DFT results

| crystal | space group | method | result |
|---|---|---|---|
| AlAsSSe$_3$ | #1 | HSE | theoretical lowest direct band-gap energy E$_{dir}$ 2.157 eV |
| intermetallic FeCo$_2$Rh | #62 | GGA-PBEsol | formation enthalpy 0.08 eV/atom |
| BaZrGeO$_5$ | #15 | HSE | onset of the high-absorption region (α ≥ 10/μm) 6.371 eV; 589 nm reflectivity 9.255 %; index of refraction n for 589 nm light 1.875; Im(ñ) at 589 nm 0.000; index of refraction n for 193 nm light 2.573; Im(ñ) at 193 nm 0.174 |
| calcium yttrium oxide (Ca$_6$Y$_2$O) | #225 | HISS | theoretical VBM–CBM gap 0.00 eV |